DFT results

Formula; Symmetry; Method; ρ [g/cm^3]; Decomposition energy ΔEd (compound minus competing phases) [meV/atom]; Cohesive energy per atom [eV per atom]
Li₄Cd₃ZnP₄; I-42m; r2SCAN; 4.27; 5; 2.63